Within PBEsol+DMFT, Ag1 Al3 Co1 Ir1 in I4/mmm is found to have a largest paramagnetic-state d-shell local moment at long times of 0.270 μB, a largest equal-time local magnetic moment of any d shell of 1.343 μB and a mass enhancement m*/m of 1.304. Ag2 Ba2 S1 Se4 Zr1 in Cm was studied in BLYP (remark: doubtful: the gap is so narrow that the bands may be inverted), where its CBM effective mass equals 0.49 mₑ. Within PBEsol, Ga4 In1 Ir1 Nd1 in P4/mmm is found to have a density ρ of 9.101 g/cm^3, a nearest-neighbor distance averaged over all atoms of 2.707 Å, a lattice parameter a of 4.419 Å, a lattice parameter c of 6.821 Å and an average Nd-site bond length (14 nearest neighbors) of 3.120 Å. Cs3TaSe4 in I-42m was studied in HSE06, where its density ρ equals 3.619 g/cm^3, its nearest-neighbor distance averaged over all atoms equals 2.842 Å, its lattice parameter a equals 7.626 Å, its lattice parameter c equals 14.13 Å and its mean radius of the first coordination shell around the selenium site equals 2.396 Å. Mn1 Sc2 Ta1 in Imm2 was studied in PBEsol, where its K_0 equals 108 GPa. Within Stillinger-Weber (force field), Hg4 Se1 Te4 Zn1 in R3m is found to have a mean atomic volume of 31.4 A^3/atom. Cd1 S6 Zn5 in R3 (+4.5% [11-20] uniaxial strain) was studied in r²SCAN, where its CBM effective mass equals 0.19 mₑ. Within HSE06, P1 Sb1 Ti2 in P63/mmc (+2% [11-20] uniaxial strain) is found to have a mean atomic volume of 17.8 A^3/atom. Within vdW-DF-cx, a sheet of GeSeTe (+0.5% biaxial strain in its plane) is found to have a density of states within about 0.2 eV of the Fermi energy of 0.610 states/eV per atom, a strain energy of 0.599 meV/atom and a mean in-plane stress (σ_xx + σ_yy)/2 (negative in compression) of 0.475 N/m. C1 Ge4 Si4 Sn1 in Cm was studied in r²SCAN, where its formation energy per atom equals 0.20 eV/atom. Within PBE0, Pt2 S5 Se1 Ti1 in Cm (+1.5% [100] uniaxial strain) is found to have a calculated smallest direct gap of 2.137 eV. Au2 Ca1 Mg1 Si2 in P-3m1 was studied in r²SCAN, where its density of states within about 0.2 eV of the Fermi energy equals 0.316 states/eV per atom. Al2 Hf2 Ir2 Mn1 Ni1 in P-4m2 was studied in HSE06, where its mean atomic volume equals 14.8 A^3/atom. Al3 Co2 Ta1 in P4/mmm was studied in PBEsol+DMFT, where its largest paramagnetic-state d-shell local moment at long times equals 0.194 μB, its largest equal-time local magnetic moment of any d shell equals 1.319 μB and its mass enhancement m*/m equals 1.356. Within PBEsol, O1 Sb2 Yb4 in I4/mmm (remark: 4f levels left out) is found to have a hole eff. mass (directional harmonic avg.) of 0.182 mₑ and a median optical excitation energy of 3.258 eV. ZnBi2O4 in C2/m was studied in HISS (remark: doubtful), where its CBM effective mass equals 0.57 mₑ.